According to MACE-MPA-0+D3(BJ) (machine-learned potential), AlInO3 (R3c) has a formation energy of -2.48 eV per atom. At the DFT-PBE level, Ru2Ir (C2/m) shows a formation energy of -0.04 eV per atom. When CoSi2 (Fm-3m) is measured, the formation enthalpy is -24.6 kcal/mol, or -0.356 eV/atom (298 K). At the DFT-PBEsol level, fluorite-type CoSi2 (Fm-3m) shows a formation energy of -0.57 eV per atom. According to MACE-MPA-0 (machine-learned potential), ordered Cd0.5Hg0.25Zn0.25S (P3m1) has a formation energy of -0.54 eV per atom.